First-principles data

formula & space group & case & functional & remark & E_f [eV] \\
\hline
ordered Hf₀.₅Ti₁.₅Cu & P4mm, #99 & neutral vacancy on the titanium sublattice (V_Ti) (12-fold site), 24-atom supercell, referenced to the pure elements & PET-OMat-S (machine-learned potential) & - & 2.7 \\
La₃RhAl₃Ge₂ & P31m, #157 & neutral vacancy on the germanium sublattice (V_Ge), 27-atom supercell, referenced to the pure elements & PBEsol & - & 2.2 \\
Ta3ReSe8 & Imm2 & neutral Re-on-Ta antisite (site 2 of 2), 24-atom cell, from the pure elements & optPBE-vdW & doubtful: it includes the strain energy of another functional's geometry & 0.7 \\
Sc₂MoGa₅ & I4mm, #107 & neutral vacancy on the scandium sublattice (V_Sc), 32-atom supercell, referenced to the pure elements & r2SCAN+SOC & doubtful: it includes the strain energy of another functional's geometry & 1.9 \\
CaAuAl₄Ge₂ & R3̄m, #166 & neutral vacancy on the germanium sublattice (V_Ge), 32-atom supercell, referenced to the pure elements & PBEsol & - & 2.0 \\
Ag₄CuIn & Cm, #8 & neutral copper antisite on the silver site (Cu_Ag) (next to 8 Ag and 4 In), 36-atom supercell, referenced to the pure elements & r2SCAN & - & 0.3 \\
Ca₂Pt₃InGa₄ & P4̄m2, #115 & neutral platinum antisite on the gallium site (Pt_Ga) (site 1 of 3), 30-atom supercell, referenced to the pure elements & r2SCAN+SOC & doubtful: it includes the strain energy of another functional's geometry & 0.8 \\
Sc3TiIr4 & P4/mmm & neutral Ir vacancy (next to 6 Ir, 4 Sc and 4 Ti), 32-atom cell, from the pure elements & r2SCAN+SOC & - & 2.1 \\
BiIn2SbTe6 & - & neutral Te vacancy (site 1 of 6) in a sheet, 20-atom cell, from the pure elements & r2SCAN+rVV10 & - & 1.3 \\
Ti₂Te₃ & R3̄, #148 & neutral tellurium antisite on the titanium site (Te_Ti) (7-fold site), Te-rich case, periodic cell with 30 atoms & MACE-MPA-0 (machine-learned potential) & - & 1.2 \\
Sc5Rh4Sn & P4/mmm & neutral Rh-on-Sn antisite, 40-atom cell, from the pure elements & PBEsol & doubtful & 0.0 \\
Ag₅In₂Sn & Pmmm, #47 & neutral vacancy on the silver sublattice (V_Ag) (site 3 of 4), 32-atom supercell, referenced to the pure elements & HSE06 & doubtful: it includes the strain energy of another functional's geometry & 0.4 \\
HfNbTe4 & P-3m1 & neutral Nb vacancy, 24-atom cell, from the pure elements & vdW-DF3-opt2 & - & 2.1 \\
Fe₂AlSi & Pm3̄m, #221 & neutral silicon antisite on the aluminum site (Si_Al) (8-fold site), 32-atom supercell, referenced to the pure elements & TM & doubtful: it includes the strain energy of another functional's geometry & -0.8 \\
Nb₄Cr₄CN₃ & Amm2, #38 & neutral interstitial oxygen (Oᵢ), 24-atom supercell, referenced to the pure elements & MS-PBEl & doubtful: it includes the strain energy of another functional's geometry & 2.2 \\
La₂AgAl₇ & P4mm, #99 & neutral vacancy on the lanthanum sublattice (V_La) (next to 16 Al), 40-atom supercell, referenced to the pure elements & PET-OMAD-S (machine-learned potential) & - & 2.9 \\
V5B2P & I4/mcm & neutral P vacancy, 32-atom cell, from the pure elements & vdW-DF-cx & doubtful: it includes the strain energy of another functional's geometry & 6.2 \\
CaMg₄Au₂ & P4₂/mnm, #136 & neutral magnesium antisite on the gold site (Mg_Au), 28-atom supercell, referenced to the pure elements & PET-OMAD-S (machine-learned potential) & - & 1.9 \\
CaPtZnAl₂ & I4mm, #107 & neutral interstitial oxygen (Oᵢ), 25-atom supercell, referenced to the pure elements & HSE06 & doubtful: it includes the strain energy of another functional's geometry & -3.4 \\
In₃Ga₂Al₃P₈ & Pm, #6 & neutral vacancy on the phosphorus sublattice (V_P) (site 4 of 8), 32-atom supercell, referenced to the pure elements & HSE06 & doubtful: it includes the strain energy of another functional's geometry & 2.7 \\
TiNbRu₆ & P4/mmm, #123 & neutral ruthenium antisite on the niobium site (Ru_Nb), 32-atom supercell, referenced to the pure elements & r2SCAN+SOC & doubtful: it includes the strain energy of another functional's geometry & 1.0 \\
LiGaMn₂O₆ & R3, #146 & neutral vacancy on the lithium sublattice (V_Li), 40-atom supercell, referenced to the pure elements & r2SCAN & - & 5.4 \\
NiCu₃ & P4/mmm, #123 & neutral vacancy on the nickel sublattice (V_Ni), Ni-rich case, periodic cell with 32 atoms & r2SCAN+rVV10 & - & 1.3 \\
Ti4Zr2C5 & R-3m & neutral Ti vacancy (site 1 of 2), 33-atom cell, from the pure elements & r2SCAN & - & 4.0 \\
PbVAsO6 & P312 & neutral Li interstitial, 27-atom cell, from the pure elements & HSE06 & doubtful: it includes the strain energy of another functional's geometry & -2.4 \\
VNi3Se4 & P-43m & neutral Se vacancy, 32-atom cell, from the pure elements & r2SCAN & - & 3.2 \\
ordered AlAs₀.₆Sb₀.₄ & R3m, #160 & neutral aluminum antisite on the antimony site (Al_Sb) (site 2 of 2), 40-atom supercell, referenced to the pure elements & PET-OMat-S (machine-learned potential) & - & 2.0 \\
Ag2Cr3TaS8 & P2/m & neutral H interstitial, 28-atom cell, from the pure elements & SevenNet-0 (machine-learned potential) & not the ground state & 2.1 \\
LaPt₄Ge₁₂ & Im3̄, #204 & neutral interstitial germanium (Geᵢ), 34-atom supercell, referenced to the pure elements & r2SCAN+SOC & doubtful: it includes the strain energy of another functional's geometry & 1.3 \\
HfTa₂Nb₂ & R3̄m, #166 & neutral tantalum antisite on the hafnium site (Ta_Hf), 35-atom supercell, referenced to the pure elements & HSE06 & doubtful: it includes the strain energy of another functional's geometry & -0.3 \\
Na₄Ag₂PSb & Amm2, #38 & neutral sodium antisite on the silver site (Na_Ag), 32-atom supercell, referenced to the pure elements & PBEsol & - & 0.4 \\
ScIr₂NiB & P4/mmm, #123 & neutral vacancy on the boron sublattice (V_B), 30-atom supercell, referenced to the pure elements & HSE06 & doubtful: it includes the strain energy of another functional's geometry & 1.4 \\